Compound & Case & Theory & Remark & Result \\
\hline
clean Ag(111) & ordered monolayer of the phosphonic acid C11H25O4P (R-PO(OH)2 → RPO3H* + ½ H2, R = 11-hydroxyundecyl) & rev-vdW-DF2 & this kind of calculation missed its lab check & coverage Γ of lowest E per molecule (tested at 3.47, 3.97 and 4.63) 3.97 molecules/nm² \\
pristine ZrN(100) & ordered monolayer of the phosphonic acid C12H27O3P (R-PO(OH)2 → RPO3H* + ½ H2, R = dodecyl) & BEEF-vdW on rev-vdW-DF2 geometries & this kind of calculation missed its lab check & coverage Γ of lowest E per molecule (tested at 3.18, 3.82 and 4.77) 3.18 molecules/nm² \\
bare (1-102) surface of α-Al2O3 & ordered monolayer of the alcohol C18H38O (R-OH → RO* + H*, R = octadecyl, H* on a surface anion) & BEEF-vdW on rev-vdW-DF2 geometries & this kind of calculation missed its lab check & surface coverage giving the lowest energy per molecule, out of 2.74 and 4.11 2.74 molecules/nm² \\
clean Ru(0001) & ordered monolayer of the phosphonic acid C6H2F5O3P (R-PO(OH)2 → RPO3H* + ½ H2, R = pentafluorophenyl) & rev-vdW-DF2 & this kind of calculation missed its lab check & coverage Γ of lowest E per molecule (tested at 2.65, 3.17 and 3.97) 3.97 molecules/nm² \\